{"compound": "Mg2Rh2PdSn4", "space_group": "P3m1, #156", "method": "DFT-r2SCAN", "density [g/cm³]": 7.45, "energy above competing phases [meV/atom]": 0, "cohesive energy [eV/atom]": 3.98, "states at Fermi level [per eV per atom]": 0.45}